We ran r2SCAN+rVV10 on FrAgHfTe3 (space group P21/m) and found that its electric field gradient Vzz at Fr is -14.2 ×10²¹ V/m², its EFG asymmetry (Fr) is 0.61, its electric field gradient Vzz at Ag is 1.02 ×10²¹ V/m², its EFG asymmetry (Ag) is 0.64, its electric field gradient Vzz at Hf is -11.4 ×10²¹ V/m² and its EFG asymmetry (Hf) is 0.17.
When ScZr14Ti (space group Amm2) is calculated with r2SCAN, the abs(CQ) for Ti is 4.84 MHz and the highest zero-field quadrupole resonance frequency of the Ti nuclei is 1.02 MHz.